Simulation summary

polar orthorhombic (Pca21) HfO<sub>2</sub> with Nb on 3.12% of the cation sites and N on 1.56% of the anion sites, stress-free, one quasi-random Hf31NbO63N cell, single domain, axis 1 the long one and 3 along the polarization as counted from fluorite; PBEsol (remark: not checked against measurements); C11: 389 GPa; C22: 399 GPa; C33: 392 GPa; C23: 132 GPa; C13: 118 GPa; C12: 150 GPa